According to PET-MAD-S 1.6 (machine-learned potential), monoclinic ordered PtPdGe0.5Si1.5 [Pm] has a formation energy of -0.58 eV per atom.

According to PBEsol, RuCoNiSi6 [I4mm] (remark: doubtful: it includes the strain energy of another functional's geometry) has a formation energy of -0.46 eV per atom.